First-principles data

In6PSb5 (space group Pmm2) | hybrid DFT (HSE06) | calculated band gap 0.2 eV
TaZrSrBaO6 (space group I-4m2) | HISS+SOC | calculated band gap 0.0 eV
LuScTa2O8 (space group P2), +1.5% biaxial strain in the (100) plane, other dimensions held | r2SCANh | calculated band gap 5.4 eV
RhBa3C3N3 (space group P6_3/m) | DFT (r2SCAN) | calculated band gap 0.6 eV
AlGa2In3P6 (space group Pm), +2.25% [010]/[100] shear strain | DFT (r2SCAN) | calculated band gap 1.5 eV
Nb2Ti2C3 (space group R-3m) | hybrid DFT (HSE06) | calculated band gap 0.0 eV
C8H9NO (space group P-1) | DFT-LDA | calculated band gap 3.3 eV
Sc3BiO6 (space group R-3) | hybrid DFT (HSE06) | calculated band gap 4.1 eV
ZnPtY2O6 (space group R-3) | hybrid DFT (HSE06) | calculated band gap 3.7 eV
C6N6O3 (space group P2_1), +2.25% biaxial strain in (001), no Poisson relaxation | HSE06+D3(BJ) | calculated band gap 3.8 eV
C8H6Br4 (space group P-1) | r2SCAN+rVV10+SOC | calculated band gap 3.3 eV
TiAlN2 (space group Cm) | r2SCAN+rVV10 | calculated band gap 0.0 eV
ordered AmAs0.25P0.75 (space group Pm-3m) | hybrid DFT (HSE06) | calculated band gap 0.0 eV
Al4In2PSb5 (space group Cm), biaxially strained by -1.2% in the (001) plane | DFT (PBEsol) | calculated band gap 0.3 eV
Zr3Si5C8 (space group P3m1), lattice parameters set to Ti3Si5C8 values | DFT (PBEsol) (remark: doubtful: the gap is so narrow that the bands may be crossed or inverted) | calculated band gap 0.1 eV
CdSnSSe (space group Pm) | rev-vdW-DF2 | calculated band gap 0.0 eV